{"compound": "MoN4Rb2Ti", "space_group": "No. 82", "method": "DFT-r2SCAN", "average QTAIM atomic volume of Rb [Å3]": 25.5, "average QTAIM atomic volume of Ti [Å3]": 8.9, "average QTAIM atomic volume of Mo [Å3]": 11.9, "average QTAIM atomic volume of N [Å3]": 19.0}
{"compound": "Ca2Pd4Ga3Sn", "space_group": "P-4m2", "method": "DFT-r2SCAN", "average QTAIM atomic volume of Ca [Å3]": 14.3, "average QTAIM atomic volume of Pd [Å3]": 23.5, "average QTAIM atomic volume of Ga [Å3]": 17.2, "average QTAIM atomic volume of Sn [Å3]": 22.4}
{"compound": "La2CuN", "space_group": "Cmcm", "method": "DFT-r2SCAN", "average QTAIM atomic volume of La [Å3]": 23.1, "average QTAIM atomic volume of Cu [Å3]": 23.9, "average QTAIM atomic volume of N [Å3]": 15.6}
{"compound": "Y2HfCo2", "space_group": "Immm", "method": "DFT-r2SCAN", "average QTAIM atomic volume of Y [Å3]": 17.0, "average QTAIM atomic volume of Hf [Å3]": 22.6, "average QTAIM atomic volume of Co [Å3]": 22.8}
{"compound": "La3Al", "space_group": "Pm-3m", "method": "DFT-r2SCAN", "average QTAIM atomic volume of La [Å3]": 29.2, "average QTAIM atomic volume of Al [Å3]": 36.3}
{"compound": "Y2ZrAl", "space_group": "Imm2", "method": "DFT-r2SCAN", "average QTAIM atomic volume of Y [Å3]": 19.8, "average QTAIM atomic volume of Zr [Å3]": 31.1, "average QTAIM atomic volume of Al [Å3]": 32.7}
{"compound": "CInNbTa", "space_group": "No. 164", "method": "DFT-r2SCAN", "average QTAIM atomic volume of Ta [Å3]": 14.6, "average QTAIM atomic volume of Nb [Å3]": 14.3, "average QTAIM atomic volume of In [Å3]": 22.4, "average QTAIM atomic volume of C [Å3]": 11.3}
{"compound": "Au4Ba3Ge2", "space_group": "No. 12", "method": "DFT-r2SCAN", "average QTAIM atomic volume of Ba [Å3]": 27.4, "average QTAIM atomic volume of Au [Å3]": 30.2, "average QTAIM atomic volume of Ge [Å3]": 26.3}
{"compound": "As2Ba2Cd", "space_group": "No. 36", "method": "r2SCAN+rVV10", "average QTAIM atomic volume of Ba [Å3]": 29.4, "average QTAIM atomic volume of Cd [Å3]": 23.8, "average QTAIM atomic volume of As [Å3]": 39.3}
{"compound": "AgLuOTe", "space_group": "No. 129", "method": "DFT-r2SCAN", "average QTAIM atomic volume of Ag [Å3]": 18.6, "average QTAIM atomic volume of Lu [Å3]": 13.6, "average QTAIM atomic volume of O [Å3]": 12.8, "average QTAIM atomic volume of Te [Å3]": 33.9}
{"compound": "GeN2PTi4", "space_group": "No. 187", "method": "DFT-r2SCAN", "average QTAIM atomic volume of Ti [Å3]": 9.0, "average QTAIM atomic volume of Ge [Å3]": 21.5, "average QTAIM atomic volume of P [Å3]": 18.6, "average QTAIM atomic volume of N [Å3]": 11.8}
{"compound": "AgTe6Tl3U2", "space_group": "No. 12", "method": "r2SCAN+rVV10", "average QTAIM atomic volume of Tl [Å3]": 31.8, "average QTAIM atomic volume of Ag [Å3]": 22.2, "average QTAIM atomic volume of U [Å3]": 22.9, "average QTAIM atomic volume of Te [Å3]": 40.0}
{"compound": "LaMgIr2Ga2", "space_group": "P-3m1", "method": "DFT-r2SCAN", "average QTAIM atomic volume of La [Å3]": 21.9, "average QTAIM atomic volume of Mg [Å3]": 5.4, "average QTAIM atomic volume of Ir [Å3]": 27.8, "average QTAIM atomic volume of Ga [Å3]": 15.7}
{"compound": "As2Eu4O", "space_group": "No. 139", "method": "r2SCAN+rVV10", "average QTAIM atomic volume of Eu [Å3]": 21.0, "average QTAIM atomic volume of As [Å3]": 39.5, "average QTAIM atomic volume of O [Å3]": 12.8}
{"compound": "CrCuIrO6", "space_group": "No. 9", "method": "r2SCAN+U", "average QTAIM atomic volume of Cu [Å3]": 9.4, "average QTAIM atomic volume of Cr [Å3]": 6.7, "average QTAIM atomic volume of Ir [Å3]": 10.8, "average QTAIM atomic volume of O [Å3]": 11.3}
{"compound": "BaBr6Ge2", "space_group": "No. 12", "method": "r2SCAN+rVV10", "average QTAIM atomic volume of Ba [Å3]": 27.6, "average QTAIM atomic volume of Ge [Å3]": 21.3, "average QTAIM atomic volume of Br [Å3]": 37.5}